With r2SCAN, we obtain for monoclinic Zr3HfSeTe7 (Pm, no. 6) a N(E) within ~0.4 eV of EF of 0.202 states/eV per atom.

With WC, we obtain for hexagonal GaNb2Ti2C3 (P6_3/mmc, no. 194) a N(E) within ~0.4 eV of EF of 0.454 states/eV per atom.

Calculations on rhombohedral Al3Cu2Ni2 (R3m, no. 160) with LDA yield a N(E) within ~0.4 eV of EF of 0.557 states/eV per atom.

With optB88-vdW, we obtain for tetragonal Al3InAu4Ca2 (P-4m2, no. 115) a N(E) within ~0.4 eV of EF of 0.413 states/eV per atom.

With SCAN, we obtain for the point defect Nb_{Al}× (next to 6 Al and 8 Ru) in monoclinic Al5Ru7Nb2 (P2/m, no. 10) (28-atom simulation cell) (remark: doubtful: the average over energy may be far from the value at the Fermi level itself, and can even change the other way) a N(E) within ~0.4 eV of EF of 0.384 states/eV per atom.

With r2SCAN, we obtain for the point defect Zr_{Ti} (6-fold site) in η-carbide-type Cu2Ti4O (substitution level 1/16) a N(E) within ~0.4 eV of EF of 0.623 states/eV per atom, a spin polarization near the Fermi level of -19.90 %, a net spin magnetic moment per cell of 8.524 Bohr magnetons and a maximum atom-resolved spin moment of 0.418 Bohr magnetons.

Calculations on the point defect Se_{i}× in monoclinic W2Ta2Se7Te (Pm, no. 6) (24-atom simulation cell) with HSE06 yield a N(E) within ~0.4 eV of EF of 0.244 states/eV per atom.

With rVV10, we obtain for monoclinic Pb2SnSe4 (Cm, no. 8) a N(E) within ~0.4 eV of EF of 0.315 states/eV per atom.

Calculations on monoclinic Sc8As3Se4 (C2/m, no. 12) with LDA yield a N(E) within ~0.4 eV of EF of 0.500 states/eV per atom.

With r2SCAN+rVV10, we obtain for a neutral Pt vacancy in FePt2Ga (I4/mmm) (32-atom cell) a N(E) within ~0.4 eV of EF of 0.466 states/eV per atom, a spin polarization near the Fermi level of -50.40 %, a net spin magnetic moment per cell of 28.09 Bohr magnetons and a maximum atom-resolved spin moment of 3.362 Bohr magnetons.

Calculations on the point defect Ge_{Si} in tetragonal Ru3WSi2 (P4/mmm, no. 123) (Ge doping level: 25%) with BLYP yield a N(E) within ~0.4 eV of EF of 0.449 states/eV per atom.

With mBEEF, we obtain for orthorhombic Y3Si (Pnma, no. 62) a N(E) within ~0.4 eV of EF of 1.058 states/eV per atom.

Calculations on the point defect As_{Si} (9-fold site) in orthorhombic Pt2Y3Si3 (Cmcm, no. 63) (substitution level 1/18) with r2SCAN yield a N(E) within ~0.4 eV of EF of 0.346 states/eV per atom.

With PBEsol, we obtain for the point defect Zn_{Cu} (next to 2 Cr and 10 Cu) in cubic Cu7Cr (Fm-3m, no. 225) (substitution level 1/28) a N(E) within ~0.4 eV of EF of 0.375 states/eV per atom, a spin polarization near the Fermi level of -0.60 %, a net spin magnetic moment per cell of 15.65 Bohr magnetons and a maximum atom-resolved spin moment of 3.228 Bohr magnetons.

Calculations on trigonal Al2TaHf3C2 (P3m1, no. 156) with SCAN yield a N(E) within ~0.4 eV of EF of 0.312 states/eV per atom.

With PBEsol, we obtain for the point defect La_{Ba} (12-fold site) in tetragonal BaGe3 (I4/mmm, no. 139) (substitution level 1/8) a N(E) within ~0.4 eV of EF of 0.386 states/eV per atom.